First-principles data

Q: What does rev-vdW-DF2//r²SCAN+rVV10 give for the reaction HfCp2Me2 → C12H15Hf* + H* (by C-H scission; HfCp2Me2 = bis(cyclopentadienyl)dimethylhafnium) at a full inhibitor layer of butanal (bound by butanal → C4H7O* + ½ H2; 3.8 per nm²), less one molecule per cell, on Ru(0001) (clean surface) (surface cell area 1.57 nm²) (remark: not checked against measurements; an unconfirmed saddle)?
A: The transition-state energy (relative to the separated reactants) is -0.41 eV, the activation barrier (from the adsorbed state) is 0.37 eV and the shift of the transition-state energy by the inhibitor (inhibited less uninhibited surface, each at its best site) is 0.63 eV.